{"formula": "iPrOH adsorbed on bare hexagonal La2O3(0001)", "case": "undissociated, 0.83 molecules/nm²", "xc": "r2SCAN+rVV10", "shortest bond from adsorbate O to surface La [Å]": 2.66, "shortest bond from adsorbate H to surface La [Å]": 2.59, "shortest O-H···O hydrogen bond length, from the adsorbate's H to the acceptor [Å]": 1.66, "maximum change in O–H bond length upon adsorption [Å]": 0.040}